DFT results

crystal; space group; case; experiment; theory; vacuum work function [eV]
Zr-Zn compound Zr2Zn; I4/mmm; (103) facet; -; r2SCAN; 4.18
palladium indium selenide (Pd2InSe3); P-3m1; (0001) facet; -; r²SCAN+rVV10; 4.78
hcp Co; -; (0001) facet, spin polarization neglected; work function 5.2 eV (single crystal, (0001) face, angle-resolved photoemission); r2SCAN; 5.29
Mn-Co compound Mn3Co2; R-3m; (0001) facet; -; r2SCAN; 3.85
tantalum tungsten boride (TaWB); Cmcm; (131) facet; -; r2SCAN; 3.92
Fe-Co-Ga compound Fe3CoGa; R-3m; (11-20) facet; -; r²SCAN+rVV10; 4.79
Li-Sr-Ga compound LiSr2Ga7; P-4m2; (111) facet; -; r2SCAN; 3.57
titanium aluminum nitride (Ti3AlN); Cmcm; (011) facet; -; r2SCAN; 3.84
A15 Nb3Pt; Pm-3n; (310) facet; -; PBEsol; 4.16
Sr-Ni-Al compound SrNiAl2; Cmcm; (041) facet, spin polarization neglected; -; r2SCAN; 3.36
A15 Nb3Os; Pm-3n; (310) facet; -; PBEsol; 4.17
Fe-Pd compound FePd5; Cmmm; (131) facet; -; r2SCAN; 4.97
Sr-Pd-Cd compound SrPdCd4; Pmma; (001) facet; -; r2SCAN; 2.92
La-Sc-Au compound LaSc4Au5; P4/mmm; (105) facet; -; r²SCAN+rVV10; 3.54
Ta-Al compound Ta3Al; Pm-3n; (221) facet; -; r²SCAN+rVV10; 4.07
manganese cobalt arsenide (MnCoAs); Pnma; (101) facet; -; r2SCAN; 4.17
C15 Laves phase BaPt2; -; (331) facet; -; r2SCAN; 2.83
Hf2GeN; P63/mmc; (10-11) facet; -; r2SCAN; 3.73
gadolinium nickel silicide (GdNiSi2); Cmcm; (110) facet; -; r2SCAN; 3.17
titanium gallium oxide (Ti6Ga2O); P-3m1; (0001) facet; -; r2SCAN; 4.25
Sc-Rh-Ga compound Sc2RhGa8; P4/mmm; (113) facet; -; r2SCAN; 4.42
Pd-Pt-Cu compound Pd12PtCu6; R-3; (0001) facet; -; r2SCAN; 5.14
Sc-Zr-Sn compound ScZr2Sn; Cmcm; (010) facet; -; r2SCAN; 3.75
Rh-Pt compound Rh5Pt2; C2/m; (112) facet; -; r2SCAN; 5.33